Computed values

Formula & Case & Theory & Remark & Result \\
\hline
amorphous SiO2 covered with Si-CH3 at 4.1 per 100 Å² & one impact of a neutral 5 eV H atom, θ = 0°, aim point 0.1 Å from the topmost Si atom, impact parameters 1.28 Å to H at 1.7 Å above the top and 1.40 Å to C at 0.8 Å above the top, T = 0 K, depth positive below the host's topmost atom and negative above & r2SCAN molecular dynamics & one trajectory, not a mean; a learned potential made the glass & kinetic energy of the projectile (at 13.6 fs) 0.79 eV; kinetic energy of the projectile (at 14.1 fs) 1.09 eV; kinetic energy of the projectile (at 16.9 fs) 3.74 eV; kinetic energy of the projectile (at 19.2 fs) 4.34 eV; kinetic energy of the projectile (at 21.4 fs) 4.47 eV \\
fluorinated (-111) surface of monoclinic HfO2, carrying 18.3 F per nm², after 4.6 exchanges per nm², each of an O for 2 F & one impact of a neutral 50 eV Ar atom, target at 0 K, bombarded at normal incidence, line of incidence 0.85 Å from F (2.1 Å below the surface) and 1.61 Å from Hf (2.9 Å below), depth zero at the highest host atom, negative on the vacuum side & r2SCAN molecular dynamics & one trajectory, not a mean & kinetic energy of the projectile (at 0.8 fs) 50.02 eV; kinetic energy of the projectile (at 5 fs) 50.03 eV; kinetic energy of the projectile (at 9.2 fs) 50.01 eV; kinetic energy of the projectile (at 13.4 fs) 49.82 eV; kinetic energy of the projectile (at 17.6 fs) 48.67 eV; kinetic energy of the projectile (at 21.9 fs) 42.91 eV \\
rearranged form of amorphous Si3N4 with F and NH & one impact of a neutral 25 eV He atom, incident along the normal, aimed at a point 0.1 Å from the highest Si atom, on a line that passes 0.69 Å from F 0.6 Å above the top and 0.10 Å from Si 0.8 Å below the top, slab at 0 K, depths below the host's highest atom, negative above it & r2SCAN molecular dynamics & one trajectory, not a mean; a learned potential made the glass & kinetic energy of the projectile (at 0.4 fs) 24.99 eV; kinetic energy of the projectile (at 2.2 fs) 24.92 eV; kinetic energy of the projectile (at 4.1 fs) 23.92 eV; kinetic energy of the projectile (at 6.1 fs) 16.50 eV; kinetic energy of the projectile (at 7.1 fs) 12.25 eV; kinetic energy of the projectile (at 8.7 fs) 14.82 eV \\
bare W(110) & one impact of a neutral 25 eV Ne atom, incident along the normal, aimed at a point 0.1 Å from the highest W atom, on a line that passes 0.10 Å from W at the top and 1.48 Å from W 2.1 Å below the top, slab at 0 K, depths below the host's highest atom, negative above it & r2SCAN molecular dynamics & one trajectory, not a mean & kinetic energy of the projectile (at 0.8 fs) 25.02 eV; kinetic energy of the projectile (at 5 fs) 25.01 eV; kinetic energy of the projectile (at 9.3 fs) 24.78 eV; kinetic energy of the projectile (at 13.5 fs) 22.58 eV; kinetic energy of the projectile (at 19.1 fs) 0.10 eV; kinetic energy of the projectile (at 21.7 fs) 8.85 eV \\
uncovered Mo(110) substrate & one impact of a neutral 75 eV Ar atom, incident perpendicular to a 0 K slab, targeted 0.1 Å from the middle of the widest opening between the top atoms, undeflected path passing 1.56 Å from one top Mo atom and 1.72 Å from another, depths positive below and negative above the uppermost host atom & r2SCAN molecular dynamics & one trajectory, not a mean & kinetic energy of the projectile (at 22.1 fs) 48.47 eV; kinetic energy of the projectile (at 26.4 fs) 42.88 eV; kinetic energy of the projectile (at 30.4 fs) 11.26 eV; kinetic energy of the projectile (at 68.8 fs) 1.72 eV; kinetic energy of the projectile (at 163.4 fs) 1.39 eV; kinetic energy of the projectile (at 225.9 fs) 2.33 eV \\